First-principles data

Formula  Symmetry  Method  Remark  Result
Na2BaS2  I4/mmm  BEEF-vdW  -  reciprocal of the direction-averaged inverse hole effective mass 0.771 m₀; arithmetic mean of the Voigt and Reuss shear moduli 9.13 GPa; VRH Young's modulus 25.17 GPa; stiffness matrix element C11 73.98 GPa; stiffness matrix element C12 10.37 GPa
YCoH6  R-3m  rVV10  -  reciprocal of the direction-averaged inverse hole effective mass 0.403 m₀; arithmetic mean of the Voigt and Reuss shear moduli 50.90 GPa; VRH Young's modulus 126.7 GPa; stiffness matrix element C11 173.6 GPa; stiffness matrix element C12 47.90 GPa
BeMg₄S₅  I4̄m2, no. 119  PBEsol  -  reciprocal of the direction-averaged inverse hole effective mass 0.750 m₀; arithmetic mean of the Voigt and Reuss shear moduli 21.83 GPa; VRH Young's modulus 58.77 GPa; stiffness matrix element C11 100.5 GPa; stiffness matrix element C12 31.18 GPa
Sr₂In₂Si₂PN₅  P1, no. 1  PBEsol  doubtful  reciprocal of the direction-averaged inverse hole effective mass 1.827 m₀
Ba₂Sr₂Ti₂Se₅S₃  P1, no. 1  SCAN+rVV10  doubtful  reciprocal of the direction-averaged inverse hole effective mass 1.293 m₀
KVOBr₃Cl  P1, no. 1  rVV10  doubtful  reciprocal of the direction-averaged inverse hole effective mass 2.098 m₀
LiSb₃O₄I₂  Amm2, no. 38  AK13  -  reciprocal of the direction-averaged inverse hole effective mass 0.862 m₀
BiGaO₃  Cm, no. 8  mTASK  -  reciprocal of the direction-averaged inverse hole effective mass 1.017 m₀
In₂MnCdF₆  Fm3̄m, no. 225  HSE06  not the ground state; doubtful  reciprocal of the direction-averaged inverse hole effective mass 1.645 m₀
Sc₂InY₂N₅  I4mm, no. 107  MS1  -  reciprocal of the direction-averaged inverse hole effective mass 0.404 m₀
Ba₂PtSe  R3̄m, no. 166  TASK  -  reciprocal of the direction-averaged inverse hole effective mass 0.628 m₀
NaBrF2  P63/mmc  rSCAN  -  reciprocal of the direction-averaged inverse hole effective mass 1.262 m₀
BaPb₂SnTe₄  P4/mmm, no. 123  r²SCAN  -  reciprocal of the direction-averaged inverse hole effective mass 0.232 m₀
Li₂HfI₆  R3̄, no. 148  TASK  -  reciprocal of the direction-averaged inverse hole effective mass 0.859 m₀
RbCrS₂  R3m, no. 160  revTPSS  -  reciprocal of the direction-averaged inverse hole effective mass 1.976 m₀; maximum local spin moment 2.999 Bohr magnetons
K₂Sn₂PSb  P3m1, no. 156  optB86b-vdW  doubtful: the gap is so narrow that the bands may be inverted  reciprocal of the direction-averaged inverse hole effective mass 0.207 m₀